DFT results

Calculations on an O atom (bonded to 2 Ga and 1 Zn; 3.58 Å from the defect) at interstitial H (charge -1; as H on metal; nearest metals In at 1.7 Å, Ga at 1.9 Å, Ga at 2.9 Å, In at 3.4 Å and In at 3.5 Å) in a-InGaZnO4 with DFT (r2SCAN) (remark: not checked against measurements; a learned potential made the glass; usually not the lowest form at this charge; without the cell's charged background, about 0.2 eV higher per unit of positive charge; with the core hole its sign may differ) yield an initial-state oxygen 1s core-electron binding energy minus its mean value in the film without defects of 0.24 eV and a defect-induced initial-state shift in the O 1s binding energy of the same atom of -0.27 eV.